Simulation summary

[B3LYP-D4/C-PCM with no outer waters] [Ba(C4H4O6)(OH)(H2O)5]⁻ in aqueous solution, distorted dodecahedral, singlet, ligand bound by 2 carboxyl O, protonated at alcohol O ×2; ligand, in any protonation state: L-tartrate: shortest distance from Ba to a coordinated carboxyl O atom = 2.749 Å, max r(Ba–O) for bound carboxyl O = 2.889 Å, r(Ba-OH) = 2.635 Å, shortest Ba–O(aqua) bond length = 2.810 Å, maximum Ba–O(water) bond length = 3.006 Å